DFT results

Sc6In2N (space group Fm-3m), neutral H interstitial, 36-atom cell, from the pure elements; hybrid DFT (HSE06) (remark: doubtful: it includes the strain energy of another functional's geometry); defect formation energy -0.59 eV
CdSiAsP (space group I212121, No. 24), neutral As antisite on the P site (As_{P}), relative to the pure elements, supercell of 32 atoms; AM05 (remark: doubtful: it includes the strain energy of another functional's geometry); defect formation energy 0.18 eV
CdHg3Zn3Te7 (space group R3m, No. 160), neutral Hg vacancy (V_{Hg}) (site 3 of 3), relative to the pure elements, supercell of 42 atoms; MS1 (remark: doubtful: it includes the strain energy of another functional's geometry); defect formation energy 1.66 eV
ScGe2TaO8 (space group I-4, No. 82), neutral Ge vacancy (V_{Ge}) (site 2 of 2), relative to the pure elements, supercell of 24 atoms; MACE-MPA-0 (machine-learned potential); defect formation energy 10.18 eV
TiNbW2N4 (space group Pmm2, No. 25), neutral W vacancy (V_{W}) (site 2 of 2), relative to the pure elements, supercell of 32 atoms; MS-PBEl (remark: doubtful: it includes the strain energy of another functional's geometry); defect formation energy -1.49 eV
Mg2Zn4S5Se (space group Cm, No. 8), neutral S vacancy (V_{S}) (site 3 of 5), relative to the pure elements, supercell of 36 atoms; DFT-LDA (remark: doubtful: it includes the strain energy of another functional's geometry); defect formation energy 4.05 eV
HfPt2Ag (space group P4/mmm, No. 123), neutral C interstitial defect (C_{i}), relative to the pure elements, supercell of 32 atoms; MACE-MPA-0 (machine-learned potential); defect formation energy 2.27 eV
Y4GaTeSe2 (space group P2/m, No. 10), neutral Ga antisite on the Te site (Ga_{Te}), relative to the pure elements, supercell of 32 atoms; hybrid DFT (HSE06) (remark: doubtful: it includes the strain energy of another functional's geometry); defect formation energy 1.95 eV
Hf4Zr4C7N (space group Cm, No. 8), neutral Hf vacancy (V_{Hf}) (site 3 of 4), relative to the pure elements, supercell of 48 atoms; PET-OMat-S (machine-learned potential); defect formation energy 8.99 eV
Ta4CoSi (space group P4/mcc, No. 124), neutral Ta vacancy (V_{Ta}), relative to the pure elements, supercell of 24 atoms; r2SCAN-L (remark: doubtful: it includes the strain energy of another functional's geometry); defect formation energy 3.50 eV
BiSbSTe2 (space group P1, No. 1), neutral Sb vacancy (V_{Sb}) (3-fold site), relative to the pure elements, supercell of 30 atoms; DFT-LDA (remark: doubtful: it includes the strain energy of another functional's geometry); defect formation energy 1.74 eV
Mo3Cr (space group Pm-3n, No. 223), neutral Mo vacancy (V_{Mo}), supercell of 32 atoms, under molybdenum-rich conditions; r2SCAN+SOC; defect formation energy 3.55 eV